At the r²SCAN level, CoGe2 (space group Cmce, No. 64) (+2% uniaxial strain along [100]) shows a density of states within about 0.4 eV of the Fermi energy of 0.397 states/eV per atom, a total energy per atom referenced to zero strain of 3.392 meV per atom and an applied uniaxial stress (σ > 0 for tension) of 3.836 GPa.

According to r²SCAN, Fe6AlGe (space group P-6m2) (spins alternating (0001) planes) has an average volume per atom of 12.3 Å3/atom.

At the B1WC level, CrBaO4 (space group I41/a, No. 88) (at 5 GPa) shows a calculated electronic band gap of 4.03 eV. Experiment gives CrBaO4 (Pnma) at ambient pressure a band gap of 2.6 eV.

According to MACE-MPA-0 (machine-learned potential), ZnPb4Te5 (space group C2/m, No. 12) has a minimum optical phonon frequency ω_min at the Γ point (imaginary modes negative) of -63.14 cm⁻¹.

According to MACE-MPA-0 (machine-learned potential), SnAu2InBi (space group P3m1) has an average volume per atom of 29.2 Å3/atom.

At the PET-OMat-S (machine-learned potential) level, Sc4Pt2PdNi (space group R-3m) shows an elastic modulus C44 of 32.74 GPa, a ν (Hill average) of 0.362, a longitudinal acoustic velocity (polycrystalline average) of 4.446 km s⁻¹, an aggregate shear-wave velocity VS of 2.069 km s⁻¹ and a Debye temperature derived from elastic moduli of 266.9 K.

According to evGW0@r2SCAN, Zr6Ag7F31 (space group R-3, No. 148) (+1% uniaxial strain along [11-20]) has a calculated minimum direct band gap of 6.333 eV.

At the PBEsol level, CaSrSe4 (space group P4/nbm, No. 125) (remark: doubtful: two programs disagree under PBEsol) shows an extinction coefficient at 589 nm of 1.092.

According to HSE06, Mo5Ta3 (space group P4/mmm, No. 123) has a minimum optical phonon frequency ω_min at the Γ point (imaginary modes negative) of 60.51 cm⁻¹.

At the PBEsol level, CrV2C2 (space group Cmc21, No. 36) shows an average volume per atom of 9.3 Å3/atom.

According to HSE06+D3(BJ), C6H8N8Se8 (space group C2/m, No. 12) (at 3 GPa) has a calculated electronic band gap of 0.00 eV.

According to HSE06, PbIrNb (space group F-43m, No. 216) has a density ρ of 13.35 g cm⁻³, an average nearest-neighbor distance ⟨dNN⟩ of 2.709 Å, a length of lattice vector a of 6.257 Å and an average Pb-site bond length (4 nearest neighbors) of 2.709 Å.

At the optPBE-vdW level, Zn5STe4 (space group I-4, No. 82) shows a strong-absorption onset (α = 10 μm⁻¹) of 2.334 eV, a R at 589 nm of 31.11 %, a refractive index at 589 nm of 3.497, an extinction coefficient at 589 nm of 0.290, a refractive index at 193 nm of 1.392 and an extinction coefficient at 193 nm of 2.326.

At the r2SCAN+rVV10 level, SbGaS3 (space group R3m) shows an electron effective mass of 0.39 mₑ.

According to PBEsol, Nb2BaO6 (space group Pmma, No. 51) has a harmonic mean of the directional hole effective masses of 1.949 mₑ.

According to BEEF-vdW, CuPtZr4 (space group I422, No. 97) (+1% biaxial strain in the (100) plane) has an average volume per atom of 20.1 Å3/atom.

According to PBEsol, La2TaNbN4O2 (space group Pm) has an incompressibility of 176 GPa.

At the r²SCAN level, NiPtCoSi6 (space group P3m1, No. 156) shows an average volume per atom of 13.7 Å3/atom.

At the r²SCAN level, CoBaO2 (space group Cmme, No. 67) (+1.5% biaxial strain in the (010) plane) shows a net magnetic moment μ of 0.00 μB/atom.

According to r²SCAN, Ni4Rh (space group I4/mmm, No. 139) has an incompressibility of 223 GPa.

According to PBEsol+D3(BJ), NaLaSn2O6 (space group P4/mmm) has a calculated electronic band gap of 1.66 eV.

At the MS1 level, Mn6HgS7 (space group I-4m2, No. 119) shows a maximum local spin moment of 4.502 μB.

According to r²SCAN, Ga5In3C6 (space group Pm, No. 6) has an average distance from the In site to its first coordination shell of 2.210 Å.

According to HSE06+D3(BJ), C6H4N2S4 (space group P21/c) has a calculated minimum direct band gap of 0.541 eV.